crystal & space group & system & method & calculated band gap [eV] \\
\hline
BaLa2Co(11-20) surface & R-3m & 6.0 Å thin film & vdW-DF2 & 0.00 \\